We ran DD-PBE0 on HSE06 geometries on the Cu<sub>i</sub>–N<sub>O</sub> pair in alpha-quartz silicon dioxide [P3<sub>2</sub>21, trigonal] (charge +1, spin 1/2, about C1 symmetry, nucleus: Si with 3 O at 1.60 to 1.64 Å and 1 N at 1.68 Å, 2.77 Å from the atom with the most spin, mean of 2 alike) (remark: the isotropic part lacks core polarization) and found that its ²⁹Si Fermi contact term is 8.69 MHz and its anisotropic HF interaction constant b for ²⁹Si (defined by A∥ = a + 2b) is -0.74 MHz.
We ran HSE06 (partly with r2SCAN force constants) + T-matrix and Boltzmann transport on Ca<sub>C</sub> in C (carbon) [Fd-3m, cubic] (charge state -1, 1 unpaired electron, free-carrier scattering neglected, defect concentration 1 × 10²⁰ cm⁻³, T = 300 K, RTA) (remark: the same calculation in r2SCAN missed its lab check on dopants that give free carriers; leaves out scattering by the defect's spin or reorientation; from a small supercell, whose images affect the defect strongly) and found that its ν at 50% cumulative κ<sub>L</sub> is 9.8 THz and its MFP below which phonons contribute 50% of the lattice thermal conductivity is 200 nm.